With optB88-vdW//rev-vdW-DF2, we obtain for CH3N(CH)CH2* → CH3N(CH)CH* + H* on Ir(111) (remark: the same calculation in rev-vdW-DF2 missed its lab check) a transition-state energy relative to the adsorbed reactant of 0.57 eV.